{"formula": "MgLaAgSi2", "sg": "I-4m2", "xc": "PET-OMAD-S (machine-learned potential)", "formation energy [eV/atom]": -0.52}
{"formula": "trigonal InSiTe3", "sg": "P-31m, #162", "xc": "vdW-DF3-opt1", "formation energy [eV/atom]": -0.20}
{"formula": "SrCa2Ir", "sg": "Cmcm", "xc": "r²SCAN", "formation energy [eV/atom]": -0.27}
{"formula": "V2RuSi2", "sg": "P4/mbm", "xc": "SG4", "formation energy [eV/atom]": -0.57}
{"formula": "BeZnS2", "sg": "Cm", "xc": "GGA-PBEsol", "formation energy [eV/atom]": -0.95}
{"formula": "orthorhombic HfCrSi", "sg": "Pnma, #62", "xc": "r²SCAN", "formation energy [eV/atom]": -0.54}
{"formula": "AgCuAl2S4", "sg": "I-42m", "xc": "r2SCAN+D3(BJ)-ATM", "formation energy [eV/atom]": -0.95}
{"formula": "LiMgCl2Br", "sg": "P21/m", "xc": "PET-OMat-S (machine-learned potential)", "formation energy [eV/atom]": -1.88}
{"formula": "monoclinic CsC2N5", "sg": "C2/c, #15", "xc": "r²SCAN", "formation energy [eV/atom]": 0.02}
{"formula": "tetragonal ordered Zn0.8Cd0.2S0.8Se0.2", "sg": "I-4, #82", "xc": "HSE", "formation energy [eV/atom]": -0.88}
{"formula": "tetragonal BaPt4B4", "sg": "I4/m, #87", "xc": "rev-vdW-DF2", "remark": "doubtful: it includes the strain energy of another functional's geometry", "formation energy [eV/atom]": -0.38}
{"formula": "orthorhombic vanadium(III) oxyfluoride", "sg": "Pnma, #62", "xc": "r²SCAN", "formation energy [eV/atom]": -2.91}
{"formula": "tetragonal SrYSb", "sg": "I4/mmm, #139", "xc": "GGA-PBEsol", "formation energy [eV/atom]": -0.86}
{"formula": "hexagonal Ta2CN", "sg": "P-6m2, #187", "xc": "r²SCAN", "formation energy [eV/atom]": -0.83}
{"formula": "orthorhombic AlGaGeO5", "sg": "Cmc21, #36", "xc": "r²SCAN", "formation energy [eV/atom]": -2.36}
{"formula": "cubic Y2ZnAl", "sg": "Fm-3m, #225", "xc": "HSE", "remark": "doubtful: it includes the strain energy of another functional's geometry", "formation energy [eV/atom]": -0.47}
{"formula": "trigonal NbWOs6", "sg": "P-3m1, #164", "xc": "MACE-MPA-0 (machine-learned potential)", "formation energy [eV/atom]": -0.09}
{"formula": "trigonal Au3CuIn2Sn6", "sg": "P-3m1, #164", "xc": "PET-MAD-S 1.6 (machine-learned potential)", "formation energy [eV/atom]": -0.03}
{"formula": "orthorhombic V3GaC", "sg": "Cmcm, #63", "xc": "HSE", "remark": "doubtful: it includes the strain energy of another functional's geometry", "formation energy [eV/atom]": -0.52}
{"formula": "tetragonal MgLaPd2Zn", "sg": "I-4m2, #119", "xc": "r²SCAN", "formation energy [eV/atom]": -0.68}
{"formula": "monoclinic ordered Cs2SnBr1.5Cl0.5I2", "sg": "C2/m, #12", "xc": "r²SCAN", "formation energy [eV/atom]": -1.57}
{"formula": "Cu2InAlTe4", "sg": "I-4", "xc": "r²SCAN", "formation energy [eV/atom]": -0.39}
{"formula": "rhombohedral Nb2VB6", "sg": "R-3m, #166", "xc": "SevenNet-l3i5 (machine-learned potential)", "formation energy [eV/atom]": -0.68}
{"formula": "monoclinic MgCd2Se3", "sg": "Cc, #9", "xc": "GGA-PBEsol", "formation energy [eV/atom]": -0.78}